Calculations on Ta3Al2Si4 (tantalum aluminum silicide) (C2) with r2SCAN meta-GGA yield a mean Ta-site bond distance (CN = 10) of 2.735 angstrom.
Calculations on WTaGeSi3 (Cm) with r2SCAN meta-GGA yield a mean Ta-site bond distance (CN = 10) of 2.692 angstrom.